Formula, Symmetry, Case, Theory, Remark, Result
Ti₂PtPdGa₂, #187, at a pressure of 12 GPa, HSEsol, -, lowest optical phonon frequency at Γ (imaginary shown as negative) 55.08 cm⁻¹
Ba₄PBr₅, #71, -, DFT (r2SCAN), doubtful, hole conductivity effective mass (directional harmonic mean) 2.833 mₑ
TaRuNiZn, #216, -, DFT-LDA, without LO-TO splitting, ω_max(Γ) 216 cm⁻¹
SrCaY2Au4Zn4, C2/m, -1.2% biaxial strain in the (001) plane, HISS, -, theoretical bandgap 0.0 eV
Y2IrGa3, Cm, -, PET-OMAD-S (machine-learned potential), -, lowest optical phonon frequency at Γ (imaginary shown as negative) 81.52 cm⁻¹
CsNaCdSnS₄, #82, -, revPBE0+SOC, -, theoretical bandgap 3.7 eV
RbLiGa₂S₄, #82, ε_biax = +2% in the (100) plane, DFT (PBEsol), without LO-TO splitting, ω_max(Γ) 358 cm⁻¹
Al₃As₂Bi, #44, using the Al₃As₂Sb cell parameters, DFT-LDA, -, theoretical bandgap 0.6 eV
Ca₉Te₂Se, #12, -, DFT (r2SCAN), without LO-TO splitting, ω_max(Γ) 195 cm⁻¹
Ba₃Sr₃Zn₂, #71, -, DFT (PBEsol), -, bulk modulus 15 GPa
Hf₃Sn, #194, -, DFT-LDA, -, cell volume per atom 20 A^3/atom
SrMgRh₂Ge₂, #164, using the CaMgRh₂Ge₂ cell parameters, DFT (PBEsol), -, basal-plane ρe-ph at room temperature 13.07 micro-ohm cm; phonon-limited resistivity along the c axis at room temperature 45.67 micro-ohm cm; λ 0.355; electronic mean free path at room temperature 8.280 nm